r2SCAN predicts that Zn at the Σ11 [1-10] symmetric tilt grain boundary with (332) boundary plane in fcc Cu (substituted for Cu, areal solute concentration 0.83 atoms/nm²) has a shortest Zn-Cu distance of 2.52 Å, a Bader charge of the Zn solute of 0.27 e and an expansion normal to the boundary, relative to the clean one of 0.01 Å.